Calculated properties

We ran CCSD(T)//ωB97X-D3(BJ) on the gas-phase dissociative electron attachment e⁻ + SnFBr2 → SnBr2⁻ + F (remark: not checked against measurements) and found that its thermochemical threshold energy at 0 K is 1.25 eV. We ran B2GP-PLYP-D3(BJ)//ωB97X-D3(BJ) on ion-pair production in the gas phase (e + OsO₃F → OsO₂F⁺ + O⁻ + e) (remark: not checked against measurements) and found that its thermochemical threshold energy at 0 K is 12.46 eV. We ran CCSD(T)//ωB97X-D3(BJ) on the gas-phase ion-pair formation e⁻ + GaOBr → GaO⁺ + Br⁻ + e⁻ (remark: not checked against measurements) and found that its thermochemical threshold energy at 0 K is 9.97 eV. We ran PBE0-D3(BJ)//ωB97X-D3(BJ) on the gas-phase dissociative ionization e⁻ + Sc(vinyl)Cl2 → Sc(vinyl)Cl + Cl⁺ + 2 e⁻ (remark: not checked against measurements) and found that its thermochemical threshold energy at 0 K is 18.19 eV.